optB88-vdW//rev-vdW-DF2 predicts that the reaction Zr(C2H5)Br3* + H* → ZrBr3* + C2H6* on Al-terminated D023-ZrAl3(110) (remark: this method puts whole depositions too far uphill) has a reaction energy for separately adsorbed reactants and products of 0.19 eV. PBEsol on HSE06 geometries predicts that Si-site Ag in zinc-blende SiGe (F-43m, no. 216) (an ordered alloy, charge +1, spin 1, about Cs symmetry, nucleus: Si with 4 Ge at 2.38 to 2.40 Å, 6.21 Å from the atom with the most spin, mean of 2 alike) (remark: the isotropic part lacks core polarization) has a ²⁹Si isotropic hyperfine coupling constant of -3.27 MHz and an axial component b of the ²⁹Si hyperfine tensor (A∥ = a + 2b) of -1.82 MHz. optB86b-vdW on r²SCAN geometries gives vacancy-assisted Ge migration in Ni3Si (Pm-3m, no. 221) (starting from Ge on Ni's site and a vacancy of Ni, whose lowest pair has Ge moved to Si's site) (remark: the same calculation in r2SCAN missed its lab check; an upper bound) a Q at fixed vacancy concentration of 0.68 eV. r²SCAN with semicore states gives a Ga atom (bonded to 5 O at 1.83 to 2.29 Å) in amorphous Ga2O3 (a-Ga2O3) (defect-free, quenched sample 7) (remark: such values missed their lab check; a learned potential made the glass) a ⁷¹Ga C_Q of 19.8 MHz.